Calculated properties

K2CeO3 (C2/m) | r²SCAN | calculated density 4.20 g cm⁻³ | decomposition energy ΔEd (compound minus competing phases) -122 meV per atom | cohesive energy 5.01 eV per atom
Rb2Li3InO4 (Ibam) | r²SCAN | calculated density 4.15 g cm⁻³ | cohesive energy 3.74 eV per atom